With LAK on r2SCAN geometries, we obtain for an O atom (bonded to 1 In, 2 Ga and 1 Zn; 2.93 Å from the defect) at an O vacancy (charge 0; the missing O was bonded to 1 In, 1 Ga and 1 Zn; nearest metals Zn at 1.7 Å, Ga at 1.7 Å, In at 2.5 Å, Ga at 2.6 Å and In at 2.9 Å) in amorphous InGaZnO4 (remark: such values missed their lab check; a learned potential made the glass; includes a lasting rearrangement of the glass; the sign means little, as η is near 1) a ¹⁷O quadrupolar coupling constant C_Q of 2.09 MHz.